{"compound": "SiH2Cl2 adsorbed on hydroxylated α-Al2O3(1-102), with 4.1 terminal OH and 4.1 bridging OH per nm²", "system": "coverage 0.82 per nm², intact", "method": "rev-vdW-DF2//r²SCAN+rVV10", "remark": "not checked against measurements; at best metastable, as a reacted form is lower in r2SCAN+rVV10", "adsorption energy (negative if bound) [eV]": -1.33}
{"compound": "CH3OH on the hfac-covered Rh(211) surface (1.7 hfac nm⁻²)", "system": "1.78 nm² cell, hfac: hexafluoroacetylacetonate", "method": "RPBE//rev-vdW-DF2", "remark": "the same calculation in rev-vdW-DF2 missed its lab check on clean surfaces; the layer has a lower arrangement that the search missed; the search may have missed a lower arrangement of the layer", "adsorption energy (negative if bound) [eV]": -0.47}
{"compound": "EtSH adsorbed on fluorinated monoclinic ZrO2(001), with 7.5 bridging F per nm²", "system": "molecular adsorbate, areal density 0.93 nm⁻²", "method": "HSE06-D3//r²SCAN+rVV10", "remark": "not checked against measurements", "adsorption energy (negative if bound) [eV]": -1.21}
{"compound": "atomic I adsorbed on Si-terminated IrSi(011) (axes b < a < c) precovered with 5.1 F per nm²", "system": "cell cross-section 1.57 nm^2", "method": "r²SCAN+rVV10//rev-vdW-DF2", "remark": "the same calculation in rev-vdW-DF2 missed its lab check on clean surfaces", "adsorption energy (negative if bound) [eV]": -2.57, "change in adsorption energy from the clean surface (positive if weaker) [eV]": 0.10}
{"compound": "(CH3)2NNH2 on O/Mo(110) at an O precoverage of 10.7 atoms/nm²", "system": "cell cross-section 1.12 nm^2", "method": "r²SCAN+rVV10//rev-vdW-DF2", "remark": "the same calculation in rev-vdW-DF2 missed its lab check on clean surfaces; the layer rearranges into a higher form than its reference, and a lower one may exist; the layer has a lower arrangement that the search missed", "adsorption energy (negative if bound) [eV]": -2.12, "change in adsorption energy from the clean surface (positive if weaker) [eV]": -0.15}
{"compound": "O3 adsorbed on the (111) surface of Ir precovered with 2.5 Me-amd per nm²", "system": "1.61 nm² cell, Me-amd: N,N'-dimethylacetamidinate", "method": "RPBE//rev-vdW-DF2", "remark": "the same calculation in rev-vdW-DF2 missed its lab check on clean surfaces; includes a transfer of charge that depends on the cell, and is probably overstated; an adsorbed state may be short-lived; only a state on top of the layer, and a chemisorbed one may have been missed; it may split as it lands", "adsorption energy (negative if bound) [eV]": -0.83}
{"compound": "pyridine adsorbed on AlN(10-10), with one NH2 on each top Al and one H on each top N", "system": "molecular adsorbate, areal density 1.08 nm⁻²", "method": "r²SCAN+rVV10", "remark": "not checked against measurements", "adsorption energy (negative if bound) [eV]": -0.46}
{"compound": "Al(N(CH3)2)3 adsorbed on Al/Ni-terminated NiAl(110) precovered with 1.2 iPr-dad per nm²", "system": "1.64 nm² cell, iPr-dad: 1,4-diisopropyl-1,4-diazabutadiene", "method": "r²SCAN+rVV10//rev-vdW-DF2", "remark": "the same calculation in rev-vdW-DF2 missed its lab check on clean surfaces", "adsorption energy (negative if bound) [eV]": -2.41, "change in adsorption energy from the clean surface (positive if weaker) [eV]": 0.35}
{"compound": "[(CH3)3Si]2NH adsorbed on clean Pd(111)", "system": "molecular adsorbate, areal density 0.95 nm⁻²", "method": "r²SCAN+rVV10", "remark": "this method missed its lab check", "adsorption energy (negative if bound) [eV]": -1.26}
{"compound": "CH3 adsorbed on Al-terminated Al3Ta(110) precovered with 5.7 I per nm²", "system": "1.4 nm² cell", "method": "r²SCAN+rVV10//rev-vdW-DF2", "remark": "the same calculation in rev-vdW-DF2 missed its lab check on clean surfaces; the layer rearranges into a higher form than its reference, and a lower one may exist", "adsorption energy (negative if bound) [eV]": -1.40, "change in adsorption energy from the clean surface (positive if weaker) [eV]": 0.53}
{"compound": "SF6 on aminated m-HfO2(001) (3.8 bridging NH2 and 3.8 bridging OH per nm²)", "system": "molecular adsorbate, areal density 0.95 nm⁻²", "method": "r²SCAN+rVV10", "remark": "not checked against measurements; the surface is metastable, as it has a lower form", "adsorption energy (negative if bound) [eV]": -0.36}
{"compound": "SiH3CH3 adsorbed on Co/Si-terminated CoSi(100) precovered with 3.4 CO per nm²", "system": "1.17 nm² cell", "method": "r²SCAN+rVV10//rev-vdW-DF2", "remark": "the same calculation in rev-vdW-DF2 missed its lab check on clean surfaces; the slab's lower magnetic state isn't used", "adsorption energy (negative if bound) [eV]": -1.69}
{"compound": "Si2Cl6 adsorbed on hydroxylated β-Ga2O3(010) with 5.8 terminal OH and 5.8 bridging OH per nm²", "system": "molecular adsorbate, areal density 0.73 nm⁻²", "method": "RPBE-D3//r²SCAN+rVV10", "remark": "not checked against measurements; partly dissociated, with a bond stretched by over 18%; at best metastable, as a reacted form is lower in r2SCAN+rVV10; a bond of the surface opens", "adsorption energy (negative if bound) [eV]": -0.83}
{"compound": "CH3NCH2 adsorbed on the Si-terminated Mo5Si3(110) surface", "method": "optB88-vdW//rev-vdW-DF2", "remark": "the same calculation in rev-vdW-DF2 missed its lab check", "adsorption energy (negative if bound) [eV]": -2.28, "formation energy (against CH4(g), NH3(g) and H2(g)) [eV]": 0.76}
{"compound": "O3 adsorbed on InP(100)-(2×2), ending in P dimers with one H each", "system": "coverage 0.72 per nm², intact", "method": "RPBE-D3//r²SCAN+rVV10", "remark": "not checked against measurements; at best metastable, as a reacted form is lower in r2SCAN+rVV10; a bond of the surface opens", "adsorption energy (negative if bound) [eV]": -2.22}
{"compound": "HCN adsorbed on the N-precovered (12.1 nm⁻²), Al/Sc-terminated Al3Sc(111) surface", "system": "cell cross-section 1.16 nm^2", "method": "optB88-vdW//rev-vdW-DF2", "remark": "the same calculation in rev-vdW-DF2 missed its lab check on clean surfaces; the surface itself rearranges; the layer has a lower arrangement that the search missed; may include a further rebuilding of the surface", "adsorption energy (negative if bound) [eV]": -3.28, "change in adsorption energy from the clean surface (positive if weaker) [eV]": -1.48}
{"compound": "CH3OH on CO-precovered Ru(0001) (9.8 CO/nm²)", "system": "cell cross-section 1.02 nm^2", "method": "r²SCAN+rVV10//rev-vdW-DF2", "remark": "the same calculation in rev-vdW-DF2 missed its lab check on clean surfaces", "adsorption energy (negative if bound) [eV]": -1.21, "change in adsorption energy from the clean surface (positive if weaker) [eV]": -0.30}
{"compound": "atomic I adsorbed on Al-terminated θ-CuAl2(001) precovered with 6.8 I per nm²", "system": "cell cross-section 1.46 nm^2", "method": "rev-vdW-DF2", "remark": "this method missed its lab check on clean surfaces; the surface itself rearranges", "adsorption energy (negative if bound) [eV]": -1.52, "change in adsorption energy from the clean surface (positive if weaker) [eV]": 1.32}
{"compound": "HBr adsorbate on Ge(111) with a complete Ge–H termination layer", "system": "molecular adsorbate, areal density 0.80 nm⁻²", "method": "rev-vdW-DF2//r²SCAN+rVV10", "remark": "not checked against measurements", "adsorption energy (negative if bound) [eV]": -0.15}
{"compound": "W(NtBu)2(NMe2)2 adsorbed on fluorinated bixbyite Y2O3(111), with 3.1 bridging F per nm²", "system": "molecular adsorbate, areal density 0.52 nm⁻²", "method": "RPBE-D3//r²SCAN+rVV10", "remark": "not checked against measurements", "adsorption energy (negative if bound) [eV]": -1.52}
{"compound": "H2O adsorbed on the Hf/N-terminated HfN(100) surface", "method": "r²SCAN+rVV10//rev-vdW-DF2", "remark": "the same calculation in rev-vdW-DF2 missed its lab check", "adsorption energy (negative if bound) [eV]": -0.90}
{"compound": "CH3_ad on the Si termination of tetragonal WSi2(112) already bearing O adatoms at an areal density of 12.9 nm⁻²", "system": "cell cross-section 1.24 nm^2", "method": "rev-vdW-DF2", "remark": "this method missed its lab check on clean surfaces; the surface itself rearranges; may include a further rebuilding of the surface", "adsorption energy (negative if bound) [eV]": -2.53, "change in adsorption energy from the clean surface (positive if weaker) [eV]": 0.36}
{"compound": "Ru(EtCp)2 adsorbed on Al-terminated RuAl(100) precovered with 2.5 CH3 per nm²", "system": "cell cross-section 1.61 nm^2", "method": "rev-vdW-DF2", "remark": "this method missed its lab check on clean surfaces", "adsorption energy (negative if bound) [eV]": -1.06, "change in adsorption energy from the clean surface (positive if weaker) [eV]": -0.32}
{"compound": "SiH2Cl2(ads) on C54-TiSi2(111) (Si-term., 5.9 I/nm² preadsorbed)", "system": "cell cross-section 1.36 nm^2", "method": "RPBE//rev-vdW-DF2", "remark": "the same calculation in rev-vdW-DF2 missed its lab check on clean surfaces; the surface itself rearranges; the layer rearranges into a lower form than its reference", "adsorption energy (negative if bound) [eV]": 0.23}